CH3CH2OH* → CH3CHOH* + H* on Ru(0001) precovered with 0.6 cymene nm⁻², 1.59 nm² cell, cymene: p-cymene
functional: r²SCAN+rVV10//rev-vdW-DF2
remark: the same calculation in rev-vdW-DF2 missed its lab check on clean surfaces' barriers
activation barrier from the adsorbed reactant: 0.63 eV
reverse activation barrier from the separately adsorbed products: 0.84 eV

CHCN* → CH* + CN* on Co/Si-terminated CoSi2(110)
functional: r²SCAN+rVV10//rev-vdW-DF2
remark: the same calculation in rev-vdW-DF2 missed its lab check; the barrier may be too low, as DFT didn't follow the whole path
activation barrier from the adsorbed reactant: 1.36 eV

step Rh(acac)(CO)2* → Rh(CH3C(O)CHC(CH2)O)(CO)2* + H* on the (111) surface of rhodium precovered with 5.1 C2H5 species per square nanometre, 1.57 nm² cell, acac: acetylacetonate
functional: r²SCAN+rVV10//rev-vdW-DF2
remark: the same calculation in rev-vdW-DF2 missed its lab check on clean surfaces' barriers; the barrier may be too high, as the path starts above the reactants' lowest state; the slab's lower magnetic state isn't used
activation barrier from the adsorbed reactant: 2.09 eV
energy of the transition state relative to the gas-phase reactant: -0.14 eV
energy of the transition state less that on the clean surface, both relative to the gas: 3.48 eV

surface reaction Ir(CH2CHCH2)(CO)3(ads) → Ir(CH2CHCH2)(CO)2(ads) + CO(ads) on CH2CHCH2-covered Ir(111) (3.1 CH2CHCH2 per nm²), slab cell with a surface area of 1.61 nm²
functional: rev-vdW-DF2
remark: this method missed its lab check on clean surfaces' barriers; a bond is so stretched that an adsorbate may be little more than its pieces; a ligand is bound by another atom than usual
activation barrier from the adsorbed reactant: 0.14 eV